DFT results

formula & space group & method & mean atomic volume [A^3/atom] \\
\hline
Hf2Fe2Si2C & C2/m & r²SCAN & 13.2 \\
Li2TaVSe4 & P-6m2 & r²SCAN & 17.9 \\